W₅Ti₃ (P-4m2, no. 115) by r2SCAN meta-GGA → volume per atom 16 Å^3/atom
Cd₃ZnHgSe₄Te (Cm, no. 8) by DFT (PBEsol) → volume per atom 28 Å^3/atom